DFT results

Formula, Method, Remark, Upper bound on log10(k∞/s⁻¹) at 200 °C, Upper bound on log10(k∞/s⁻¹) at 300 °C, Upper bound on log10(k∞/s⁻¹) at 400 °C
the gas-phase reaction TiF3(OH) → TiF3 + OH, a collision-limit estimate on ωB97M-V//PBE0-D3(BJ), not checked against measurements, -30.4, -22.1, -16.3